| Formula | Symmetry | System | Functional | Remark | Result |
|---|---|---|---|---|---|
| PuIn3 | P4/mmm | - | DFT (PBEsol) | not the ground state | volume per atom 24.0 Å³ per atom |
| HgPb3Se2Te2 | Cmmm, orthorhombic | -2.4% biaxial strain in the (010) plane | vdW-DF2 | doubtful | elastic strain energy 12.85 meV per atom |
| Pd3Al | I4/mmm, tetragonal | - | vdW-DF | - | E_f -0.59 eV/atom |
| Fe2ZrGa2 | I4/mmm, tetragonal | - | AM05 | doubtful: it includes the strain energy of another functional's geometry | E_f -0.29 eV/atom |
| Rb2AgCl | Cmcm | - | DFT (PBEsol) | - | lowest optical phonon frequency at Γ (imaginary shown as negative) 23.94 1/cm |
| GeSn2Zn3O6 | P4mm, tetragonal | - | rev-vdW-DF2 | - | direction-averaged hole mass mh (harmonic mean) 0.876 m_e |
| Rh2Co2PtAl5 | C2/m, monoclinic | - | PET-OMat-S (machine-learned potential) | - | polycrystalline shear modulus in the Voigt-Reuss-Hill approximation 57.77 GPa; Young's modulus (Voigt–Reuss–Hill average) 156.5 GPa; VRH Poisson's ratio 0.354; polycrystalline longitudinal sound velocity 5.559 km/s; isotropic aggregate VS 2.640 km/s; elastic-constant Debye temperature TD 375.1 K |
| K3Ag2AuAs2 | P2/c, monoclinic | - | HSE06 hybrid DFT | - | volumetric mass density 4.970 g cm⁻³; average nearest-neighbor distance 2.885 Å; lattice parameter a 7.819 Å; unit-cell parameter b 6.137 Å; unit-cell edge length c 10.50 Å; β (conventional cell) 115.6 degrees |